formula	case	method	Hirshfeld spin population on the nitrosyl ligand	Hirshfeld spin population on the aqua ligand
gaseous Co(CO)(NO)(OH2)⁺	doublet, cation of: aqua(carbonyl)(nitrosyl)cobalt	ωB97X-D3(BJ)	-0.87	0.02